DFT results

t-ZrO2, (001)-plane biaxial strain: -2.4%
functional: PBEsol
lattice constant a: 3.501 Å
c lattice constant: 5.237 Å
crystal density: 6.376 g/cm^3
average distance from each atom to its closest neighbor: 2.053 Å
minimum first-shell distance around Zr: 2.053 Å
longest center-to-vertex distance in the Zr coordination polyhedron: 2.053 Å
experimental value: unstrained ZrO2 (tetragonal, P42/nmc): a = 5.11 Å (face-centred fluorite-type cell), density 6.1 g/cm³